First-principles data

Crystal & Space group & Functional & Result \\
\hline
LaAsSe & I4/mmm & r²SCAN+rVV10 & average QTAIM charge of La 1.75 e; average QTAIM charge of As -0.55 e; average QTAIM charge of Se -1.20 e \\
Mg4Pd2In & P63/mmc & r²SCAN & DOS(E$_F$) 0.32 per eV per atom \\
(H$_3$O)UVO$_6$ & P2$_1$/c & r²SCAN+rVV10 & U 6d electron count per atom (filled states) 1.6; normalized first moment of the occupied U 6d projected density of states about the VBM -3.30 eV; U 5f electron count per atom (filled states) 2.6; normalized first moment of the occupied U 5f projected density of states about the VBM -1.77 eV; V 3d electron count per atom (filled states) 2.9; normalized first moment of the occupied V 3d projected density of states about the VBM -3.22 eV \\
scandium aluminum nitride (ScAlN$_2$) & Pmc2$_1$ & r²SCAN & C44 115 GPa; C55 96.4 GPa; C66 27.9 GPa \\